First-principles data

ωB97M-V/SMD//B3LYP-D4 gives the aqueous cleavage of the Si-N bond of Si(OSi(OH)3)(OH)2-NHSiH3 (a cluster model of nitride with silica on it) by HF with H3O⁺ (3 further explicit waters, etchant at 1 mol/L, its parts already together, associative path) (remark: this method missed its lab check) an electronic energy of the reactant complex relative to the isolated reactants of -69.3 kJ/mol, an electronic energy of TS1 (Si–F bond formation) relative to the isolated reactants of -67.9 kJ/mol, an E_el(adduct intermediate) − E_el(separated reactants) of -114.3 kJ/mol, an electronic energy of the silicon–nitrogen bond cleavage transition state (TS2) referenced to the infinitely separated reactants of -94.6 kJ/mol and a product complex (PC) electronic energy relative to infinitely separated reactants of -160.0 kJ/mol.